DFT results

scalar-relativistic r2SCAN gives an isolated neutral Se–In atom pair (lowest-lying state found, taken as positive with the positive pole at In) a permanent dipole moment (PDM) at R = 0.8 Å of -1.15 D, a permanent dipole moment (PDM) at R = 0.9 Å of -0.85 D, a permanent dipole moment (PDM) at R = 1 Å of -0.67 D, a permanent dipole moment (PDM) at R = 1.1 Å of -0.44 D, a permanent dipole moment (PDM) at R = 1.2 Å of -0.17 D and a permanent dipole moment (PDM) at R = 1.3 Å of 0.11 D.
r2SCAN+rVV10 gives a free-standing (101) film of 7 cation layers cut from rutile (P42/mnm) TiO2 (bare) (remark: not checked against measurements; the k-mesh can miss a band edge) a mean electron affinity χ of the two faces, referenced to the bulk conduction band minimum of 4.69 eV.
transition-state theory on r2SCAN+rVV10 gives the reaction MoO2Cl2 → MoO2Cl2* (between the inhibitors) at a full inhibitor layer of ethanol (bound by EtOH → C2H5O* + ½ H2; 5.9 per nm²) on bare Mo(110) (1.54 nm² cell, gas at 10 Pa) (remark: not checked against measurements; from a constrained structure, not a true saddle; the adsorbed precursor is ionized, so this holds only at about one per cell; the inhibitors move aside, over an unknown barrier; the top may be a constrained point on the way into the layer; with estimated vibrations) a log10 of the forward prefactor in s⁻¹ at 400 °C, with the adsorbed state as the initial state of 12.2 and a log10 of the rate constant from the adsorbed state in s⁻¹ at 400 °C of 9.5.
r2SCAN-D4//ωB97X-D3(BJ) predicts that gaseous LaF (name: lanthanum monofluoride) has a relative electronic energy of the triplet (singlet = 0) of 0.01 eV.